Computed values

PBEsol on r²SCAN+rVV10 geometries gives a free-standing (100) film of 6 cation layers cut from polar orthorhombic (Pca21) HfO2 (polar axis c, 1×2 cell, bare, doped with 2 Gd for Hf and 1 O vacancy per 51 Å² cell, dopants in the outermost cation layer) (remark: not checked against measurements; the doped film is only metastable) a solution energy (taking up bixbyite Gd2O3 and giving off monoclinic HfO2) of -0.014 eV per Gd and a change on doping in the vacuum-level step (face near the dopants minus far face) of -0.96 eV.